Zn substituting for Ni at the (110) twin boundary in MnP-type NiSi, one solute atom per 0.68 nm²; RPBE (remark: not checked against measurements); segregation energy from a substitutional site in bulk NiSi (negative if bound) (most stable site): -0.50 eV
Si substituting for Ni at the coincidence interface of Pnma NiSi(010) with Ta-terminated WC-type TaN(0001), substituting on the most open Ni site, one antisite atom per 1.42 nm², matched at 5:19 surface cells, rotated by 7.4°, TaN strained by 3.5% and -3%; r²SCAN (remark: not checked against measurements; an idealized interface, with no sites tried inside the TaN); segregation energy from a substitutional site in bulk NiSi (negative if bound): -2.05 eV